DFT results

We ran HSEsol on Hf3Si3N8 (space group #174) (fixed Ge3Si3N8 cell) and found that its calculated energy gap is 2.1 eV.
When CdHgZnTe3 (space group #156) is calculated with MACE-MPA-0 (machine-learned potential), the V/N is 35 A^3/atom.